Simulation summary

orthorhombic copper magnesium cobalt oxide CuMg14CoO16 (Pmmm, no. 47) was studied in r2SCAN+U, where its elastic constant (C11) equals 294 GPa, its elastic constant (C12) equals 107 GPa, its elastic constant (C13) equals 109 GPa, its elastic constant (C22) equals 320 GPa, its elastic constant (C23) equals 99.3 GPa and its elastic constant (C33) equals 276 GPa.

Within DFT (r2SCAN), cubic barium platinum phosphide BaPtP (P2_13, no. 198) is found to have a states at the Fermi level per eV per atom of its element (Ba 5d) of 0.27, a states at the Fermi level per eV per atom of its element (Pt 5d) of 0.26 and a states at the Fermi level per eV per atom of its element (P 3p) of 0.31.

Within r2SCAN+rVV10, NaBaAs (P-62m) is found to have a nearest neighbours (Na–As) of 3.08 Å and a nearest neighbours (Ba–As) of 3.35 Å.

tetragonal intermetallic Ti3VMn2 (P4/mmm, no. 123) was studied in DFT (r2SCAN), where its cohesive energy equals 4.25 eV/atom.